- In2Ga2AlP5 (C222): MS2 electron band mass 0.20 m0
- tetragonal BaSrHf2O6 (P4/mmm), +2% strain along the [110] axis, no transverse cell relaxation: DFT-r2SCAN electron band mass 0.49 m0